Crystal	Case	Functional	IAO partial charge of the central Ge [e]	net atomic charge of the leaving Ge from IAO population analysis [e]
third intermediate in the aqueous cleavage of the Ge-Ge bond of Ge(OH)2F-GeH3 (a cluster model of germanium) by F⁻	3 further explicit waters, etchant at 1 mol/L, associative path; at this point: with the bond broken and a new group on the center	ωB97M-V/SMD//B3LYP-D4	1.83	-0.34